First-principles data

formula  symmetry  case  functional  remark  result
Cd2HgO3  Imm2  (010) surface, 16.2 Å film  r2SCAN  -  electron affinity 5.60 eV
rhombohedral La3BiO6  R-3, no. 148  S atom occupying an O lattice site (SO) (site 2 of 2), 1 of 24 replaced  BEEF-vdW  doubtful: it includes the strain energy of another functional's geometry  substitutional energy 2.14 eV
Ag3Cu4  I4/mmm  (100) surface, 5.7 Å film  PBEsol  -  surface energy σ 1.49 J/m2
rhombohedral LaCuO3  R-3c, no. 167  F atom occupying an O lattice site (FO), 1 of 24 replaced  HSE06  doubtful: the cells may differ in a second way, such as a distortion that only some of them made, so their differences needn't come from the stated change  DOS near EF (about ±0.4 eV) 0.079 states/eV per atom
NiAs-type TiSe  P6_3/mmc, no. 194  Pb atom occupying a Ti lattice site (PbTi), 1 of 18 replaced  TM  doubtful: it includes the strain energy of another functional's geometry  substitutional energy 4.13 eV
orthorhombic Sr2Te5Se  Cmm2, no. 35  -  HSE06  -  mean atomic volume 32.4 Å³ per atom
cubic Mg6Si2N  Fm-3m, no. 225  -  LDA  -  DOS near EF (about ±0.2 eV) 0.407 states/eV per atom
tetragonal Ga2AlN3  P-4m2, no. 115  As atom occupying a N lattice site (AsN) (site 1 of 3), 1 of 24 replaced  r2SCAN  -  a-axis lattice constant 3.193 angstrom; unit-cell parameter c 13.44 angstrom; average of the 4 shortest interatomic distances from the doping site 2.235 angstrom; relative change in mean atomic volume 3.280 %
RuIr8  -  (110) surface slab, approximately 12 Å thick, {100} in cubic notation  r2SCAN  -  DOS near EF (about ±0.2 eV) 0.943 states/eV per atom
orthorhombic Ta2Ni5  Ibam, no. 72  -  r2SCAN  -  DOS near EF (about ±0.4 eV) 0.807 states/eV per atom
double perovskite MgLa2GeO6  -  Gd atom occupying a La lattice site (GdLa), 1 of 6 replaced  HSE06  doubtful: it includes the strain energy of another functional's geometry  substitutional energy 0.44 eV
monoclinic Hf2ZrPt2Se10  Cm, no. 8  -  LDA  -  calculated band gap 0.38 eV
Rb2Li2Zn2Te3S  C2  -  MACE-MPA-0 (machine-learned potential)  -  formation energy per atom -0.93 eV per atom
tetragonal MgZrPd2  P4/mmm, no. 123  (110) surface plane, 6.8 Å thick layer  mBEEF  doubtful: it includes the strain energy of another functional's geometry  surface energy σ 1.20 J/m2
tetragonal IrRh4  I4/m, no. 87  (110) surface plane, 4.2 Å thick layer  r2SCAN  -  electron work function 4.53 eV
monoclinic Sn6Se3S2  C2/m, no. 12  -  PET-OMAD-S (machine-learned potential)  -  Debye temperature ΘD from the average sound velocity 170.4 K